crystal, case, method, remark, "Eth (thermochemical, 0 K) [eV]"
gas-phase dissociative electron attachment e⁻ + GeMe2Br2 → GeMeBr2⁻ + CH3, -, B2GP-PLYP-D3(BJ)//ωB97X-D3(BJ), not checked against measurements, 0.33
Br⁺ fragment ion production via e⁻ + MoOBr → MoO + Br⁺ + 2e⁻ in the gas phase, -, CCSD(T)//ωB97X-D3(BJ), not checked against measurements; some of this molecule's thresholds have a large triples correction, 15.80
the gas-phase ion-pair formation e⁻ + PdI → Pd⁺ + I⁻ + e⁻, -, B2GP-PLYP-D3(BJ)//ωB97X-D3(BJ), not checked against measurements, 7.39
gas-phase dissociative ionization e⁻ + Et2S2 → CH3CHSSCH2CH3⁺ + H + 2 e⁻, parent molecule: diethyl disulfide, PBE0-D3(BJ)//ωB97X-D3(BJ), not checked against measurements, 10.29
H⁺ fragment ion production via e⁻ + BeH₂ → BeH + H⁺ + 2e⁻ in the gas phase, -, PBE0-D3(BJ)//ωB97X-D3(BJ), not checked against measurements, 17.40
the gas-phase ion-pair formation e⁻ + MoCpH2 → MoH2⁺ (rearranged) + Cp⁻ + e⁻, -, PBE0-D3(BJ)//ωB97X-D3(BJ), not checked against measurements, 8.74
gas-phase dissociative ionization e⁻ + Mo(iPrCp)2 → Mo(iPrCp)⁺ (rearranged) + iPrCp + 2 e⁻, -, ωB97M-V//ωB97X-D3(BJ), not checked against measurements, 11.02
dissociative ionization of gas-phase WCl₂(OH) by electron impact to give WCl(OH)⁺ + Cl + 2e⁻, -, PBE0-D3(BJ)//ωB97X-D3(BJ), not checked against measurements, 11.81
gas-phase dissociative ionization e⁻ + Ta(NtBu)Br3 → TaBr3 + NtBu⁺ (rearranged) + 2 e⁻, -, B2GP-PLYP-D3(BJ)//ωB97X-D3(BJ), not checked against measurements; a ground state's spin is unsure, 12.85
gas-phase dissociative electron attachment e⁻ + Mo(allyl)(CO) → Mo(CO) + allyl⁻, -, r2SCAN-D4//ωB97X-D3(BJ), not checked against measurements; a ground state's spin is unsure, 2.45
gas-phase ion-pair formation e⁻ + GeMe3(OSiMe3) → GeMe2(OSiMe3)⁺ + CH3⁻ + e⁻, -, PBE0-D3(BJ)//ωB97X-D3(BJ), not checked against measurements, 9.58
gas-phase dissociative ionization e⁻ + SiF2(NMe2) → SiF2⁺ + NMe2 + 2 e⁻, -, r2SCAN-D4//ωB97X-D3(BJ), not checked against measurements, 12.61
reaction W(CO)₄(NH₃)(g) + e⁻ → W(CO)₄⁺(g) + NH₃(g) + 2e⁻, -, PBE0-D3(BJ)//ωB97X-D3(BJ), not checked against measurements, 9.77
the gas-phase dissociative electron attachment e⁻ + WCl6 → WCl5⁻ + Cl, -, ωB97M-V//ωB97X-D3(BJ), not checked against measurements, -1.72
reaction WO₂S(g) + e⁻ → WOS(g) + O⁻(g), -, CCSD(T)//ωB97X-D3(BJ), not checked against measurements; a ground state's spin is unsure, 5.03
gas-phase ion-pair formation e⁻ + Ir(hfac)(CO)2 → Ir(CO)2⁺ + hfac⁻ + e⁻, hfac: hexafluoroacetylacetonato, B2GP-PLYP-D3(BJ)//ωB97X-D3(BJ), not checked against measurements; a ground state's spin is unsure, 9.34
"dissociative attachment of a free electron to TeO₂(OH)₂ (gas phase, products TeO(OH)₂⁻ and O)", -, ωB97M-V//ωB97X-D3(BJ), "not checked against measurements; unsure, as CCSD(T) disagrees", 0.85
gas-phase dissociative ionization e⁻ + SiH3(SiMe3) → SiH2(SiMe3) + H⁺ + 2 e⁻, -, CCSD(T)//ωB97X-D3(BJ), not checked against measurements, 17.34
"dissociative attachment of a free electron to RuCl₃(NH₂) (gas phase, products RuCl₂(NH₂)⁻ and Cl)", -, r2SCAN-D4//ωB97X-D3(BJ), not checked against measurements, 0.54
reaction SiS₂(g) + e⁻ → SiS(g) + S⁻(g), -, PBE0-D3(BJ)//ωB97X-D3(BJ), not checked against measurements, 1.49
the gas-phase dissociative electron attachment e⁻ + ZnMe2(NH3) → ZnMe(NH3)⁻ (as loosely held pieces) + CH3, -, ωB97M-V//ωB97X-D3(BJ), not checked against measurements, 2.43
gas-phase dissociative ionization e⁻ + Mo(NtBu)2Cl → Mo(NtBu)Cl + NtBu⁺ (rearranged) + 2 e⁻, -, PBE0-D3(BJ)//ωB97X-D3(BJ), not checked against measurements, 10.20
gas-phase NH₂⁺ formation via e⁻ + CrO₂(NH₂)₂ → CrO₂(NH₂) + NH₂⁺ + 2e⁻, -, CCSD(T)//ωB97X-D3(BJ), not checked against measurements; some of this molecule's thresholds have a large triples correction; a structure keeps a stray imaginary mode; spin-contaminated, 14.13
CH₃CHN⁺ (rearranged structure) + CH₃⁻ ion-pair channel of electron collisions with NiPr in the gas phase, parent molecule: isopropylnitrene, r2SCAN-D4//ωB97X-D3(BJ), not checked against measurements, 7.48
gas-phase dissociative ionization e⁻ + B(SiMe3)Cl2 → BCl2 + SiMe3⁺ + 2 e⁻, -, r2SCAN-D4//ωB97X-D3(BJ), not checked against measurements, 9.81
dipolar dissociation (DD) channel e⁻ + PtOBr₂ → Br⁻ + [PtOBr]⁺ + e⁻ (gas phase), -, r2SCAN-D4//ωB97X-D3(BJ), not checked against measurements; a ground state's spin is unsure, 8.75
gas-phase ion-pair formation e⁻ + Zn(allyl)Cl → ZnCl⁻ + allyl⁺ + e⁻, -, PBE0-D3(BJ)//ωB97X-D3(BJ), not checked against measurements, 8.48
dipolar dissociation (DD) channel e⁻ + NH₂I → I⁻ + [NH₂]⁺ + e⁻ (gas phase), -, B2GP-PLYP-D3(BJ)//ωB97X-D3(BJ), not checked against measurements, 9.90
the gas-phase dissociative ionization e⁻ + CF3CH2OH → CF2CH2OH⁺ + F + 2 e⁻, "parent molecule: 2,2,2-trifluoroethanol", ωB97M-V//ωB97X-D3(BJ), -, 13.20
the gas-phase dissociative electron attachment e⁻ + ZrF4(NCMe) → ZrF3(NCMe)⁻ (rearranged) + F, NCMe: acetonitrile, PBE0-D3(BJ)//ωB97X-D3(BJ), not checked against measurements, 4.00
the gas-phase dissociative electron attachment e⁻ + SbMe2(NHMe) → SbMe2⁻ + NHMe, -, PBE0-D3(BJ)//ωB97X-D3(BJ), not checked against measurements, 1.60
the gas-phase dissociative ionization e⁻ + GeH(vinyl) → GeH⁺ + C2H3 + 2 e⁻, -, CCSD(T)//ωB97X-D3(BJ), not checked against measurements, 10.93